Computed values

1. monoclinic HfO2, pair made of a C dopant on an O site and a Sn dopant on a Hf site, charge -1, spin 1/2, on the O site with 4 Hf at a mean 2.20 Å, about C1 symmetry, nucleus: Sn with 5 O at 2.05 to 2.34 Å and 1 C at 2.06 Å, part of the defect, 2.06 Å from the atom with the most spin: HSE06 (remark: this charge is never the stable one; the isotropic part lacks core polarization) isotropic component of the tin-119 hyperfine tensor 628 MHz, axial component b of the tin-119 hyperfine tensor (A∥ = A_iso + 2b) -8.38 MHz
2. rutile SnO2, Ru dopant on a Sn site, charge +1, spin 3/2, about D2h symmetry, nucleus: Sn with 6 O at 2.04 to 2.12 Å, 3.2 Å from the atom with the most spin, mean of 2 alike: r2SCAN on HSE06 geometries (remark: the isotropic part lacks core polarization) isotropic component of the tin-119 hyperfine tensor -160 MHz, axial component b of the tin-119 hyperfine tensor (A∥ = A_iso + 2b) -6.01 MHz
3. β-Ga2O3, pair made of a Sn dopant on a Ga site and a Ga vacancy, charge 0, spin 1, on the Ga site with 4 O at a mean 1.84 Å and the Ga site with 4 O at a mean 1.84 Å, about C2h symmetry, nucleus: Sn with 6 O at 2.03 to 2.06 Å, part of the defect, 3.68 Å from the atom with the most spin: r2SCAN on HSE06 geometries (remark: the isotropic part lacks core polarization) isotropic component of the tin-119 hyperfine tensor 6.72 MHz, axial component b of the tin-119 hyperfine tensor (A∥ = A_iso + 2b) -0.66 MHz
4. cubic In2O3, pair made of a C dopant on an O site and a Sn dopant on an In site, charge 0, spin 1/2, on the In site with 6 O at a mean 2.18 Å, about C1 symmetry, nucleus: Sn with 5 O at 2.09 to 2.16 Å and 1 C at 2.12 Å, part of the defect, 2.12 Å from the atom with the most spin: HSE06 (remark: the isotropic part lacks core polarization) isotropic component of the tin-119 hyperfine tensor 532 MHz, axial component b of the tin-119 hyperfine tensor (A∥ = A_iso + 2b) 7.80 MHz
5. MgO, Sn dopant on a Mg site, charge +1, spin 1/2, about Oh symmetry, nucleus: Sn with 6 O at 2.18 Å, part of the defect and with the most spin: HSE06 (remark: this charge is never the stable one; the isotropic part lacks core polarization) isotropic component of the tin-119 hyperfine tensor -24734 MHz, axial component b of the tin-119 hyperfine tensor (A∥ = A_iso + 2b) 0.00 MHz
6. Ge, pair made of a substitutional Sn atom and H at an interstitial site, at the measured lattice, charge 0, spin 1/2, about C3v symmetry, nucleus: Sn with 4 Ge at 2.60 to 2.84 Å, part of the defect and with the most spin: DD-PBE0 on HSE06 geometries (remark: this charge is never the stable one; sensitive to the k-mesh; rough, as it's sensitive to the k-mesh; the isotropic part lacks core polarization) isotropic component of the tin-119 hyperfine tensor -1893 MHz, axial component b of the tin-119 hyperfine tensor (A∥ = A_iso + 2b) -222 MHz
7. Si, pair made of a substitutional Au atom and a substitutional Sn atom, charge +1, spin 1, about C3v symmetry, nucleus: Sn with 3 Si at 2.54 Å and 1 Au at 2.70 Å, part of the defect, 2.7 Å from the atom with the most spin: r2SCAN on HSE06 geometries (remark: the ground state is unsure; rough, as it's sensitive to the k-mesh; the isotropic part lacks core polarization) isotropic component of the tin-119 hyperfine tensor 52.5 MHz, axial component b of the tin-119 hyperfine tensor (A∥ = A_iso + 2b) 3.14 MHz